Formula; Space group; Functional; Remark; ΔEf [eV per atom]
trigonal Pd2LaBaSb2; P-3m1; DFT-HSE06; doubtful: it includes the strain energy of another functional's geometry; -1.26
monoclinic Hf3S4Te2; C2/m; rev-vdW-DF2; -; -1.46
orthorhombic NiZrGe; Pnma; DFT-PBEsol; -; -0.87
HfTiIr4Zn2; I-4m2; DFT-PBEsol; -; -0.60
Fe12Ir2AlSn; P2/m; MACE-MPA-0 (machine-learned potential); -; -0.02
triclinic Ga4NiCoBa2; P-1; PET-OMat-S (machine-learned potential); -; -0.34
Ir4SiGe; Pmn21; DFT-HSE06; -; -0.42
cubic GaCuHf2; Fm-3m; DFT-HSE06; doubtful: it includes the strain energy of another functional's geometry; -0.29
tetragonal Ga4V2Er; I4/mmm; vdW-DF2; doubtful: it includes the strain energy of another functional's geometry; -0.10
orthorhombic AgCu2Pd6V3; Cmmm; DFT-PBEsol; -; -0.18
tetragonal Pt3Mo; I4/mmm; BLYP; doubtful: it includes the strain energy of another functional's geometry; -0.19
Fe2Rh3Au3Al4; I4/mmm; BEEF-vdW; doubtful: it includes the strain energy of another functional's geometry; -0.36